First-principles data

Calculations on Yb2O2(CO3) (#63) with r²SCAN yield a size of the spin moment per ytterbium atom with spin-orbit interaction included of 0.84 μ_B. With r²SCAN, we obtain for MnPtCu2 (#119) a size of the spin moment per manganese atom with spin-orbit interaction included of 3.92 μ_B.